1. the reaction MoO2Br2* → MoO2Br* + Br* on Mo(110) precovered with 10.7 O per nm², 1.12 nm² cell: optB88-vdW//rev-vdW-DF2 (remark: the same calculation in rev-vdW-DF2 missed its lab check on clean surfaces' barriers; the layer rearranges into a higher form than its reference, and a lower one may exist; it may split as it lands; the layer has a lower arrangement that the search missed; the barrier may be too high, as the path starts above the reactants' lowest state) activation barrier from the adsorbed reactant 0.64 eV
2. gaseous (cyclopentadienyl)trimethoxotitanium (TiCp(OMe)3), Ti atom (bonded to 3 O and 5 C), isolated molecular species: r2SCAN on r2SCAN+rVV10 geometries Bader charge of Ti (ground state) 2.12 e, Bader charge of Ti (with the core hole, counting its charge) 1.86 e
3. alpha-quartz silica, point defect K_{i}, total magnetic moment 1 μB for q = 0 and 0 μB for q = -1, metastable configuration at q = 0: DD-r2SCAN (remark: one charge is never the lowest (negative U)) mass-weighted displacement ΔQ between the charge states (0/-1) 6.32 amu^½ Å, largest displacement of an atom between the charge states (0/-1) 0.43 Å
4. hydrogenated amorphous silicon carbonitride (SiCN:H) with 39% H (modelled as Si36N22C28H54), one CH4 molecule, at one cell's bottleneck, centred 1.97 Å from the nearest atom of the undisturbed glass, closest contact H to H 1.70 Å: r2SCAN+rVV10 (remark: the glass is a bond-switching model) length of the hop over the barrier 5.7 Å, largest net move of an atom of the glass in the hop over the barrier 2.0 Å, barrier of that single hop from its shallower side (at coarser settings) 0.81 eV, barrier of that single hop from its deeper side (at coarser settings) 0.89 eV